Computed values

Compound  Symmetry  Case  Functional  Result
RhCo2  Fd-3m  Pd substituting for Rh, 1 in 8  PBEsol+DMFT  largest long-lived d-shell local moment in the paramagnetic state 0.944 μ_B; maximum short-time (τ = 0) d-shell moment 1.667 μ_B
Fe-Pt-Pd-Ni compound FePtPdNi5  No. 123  -  PBEsol+DMFT  largest long-lived d-shell local moment in the paramagnetic state 2.592 μ_B; maximum short-time (τ = 0) d-shell moment 2.794 μ_B
Sc-Zr-Ru-Fe compound ScZrRuFe  No. 216  -  PBEsol+DMFT  largest long-lived d-shell local moment in the paramagnetic state 0.445 μ_B; maximum short-time (τ = 0) d-shell moment 1.745 μ_B
NbMoO5  P4/nmm  -  PBEsol+DMFT  largest long-lived d-shell local moment in the paramagnetic state 0.337 μ_B; maximum short-time (τ = 0) d-shell moment 1.588 μ_B
lithium manganese fluoride (Li2MnF5)  No. 15  -  PBEsol+DMFT  largest long-lived d-shell local moment in the paramagnetic state 3.922 μ_B; maximum short-time (τ = 0) d-shell moment 3.971 μ_B
Co-Cu compound Co5Cu  No. 187  -  PBEsol+DMFT  largest long-lived d-shell local moment in the paramagnetic state 0.809 μ_B; maximum short-time (τ = 0) d-shell moment 1.619 μ_B; quasiparticle mass renormalization 2.159
H2CoO2  No. 164  nanosheet, 2 layers  PBEsol+DMFT  largest long-lived d-shell local moment in the paramagnetic state 2.874 μ_B; maximum short-time (τ = 0) d-shell moment 2.896 μ_B
Ir8Cu  I4/mmm  (110) surface, 17.2 Å film  PBEsol+DMFT  largest long-lived d-shell local moment in the paramagnetic state 0.011 μ_B; maximum short-time (τ = 0) d-shell moment 0.403 μ_B; quasiparticle mass renormalization 1.001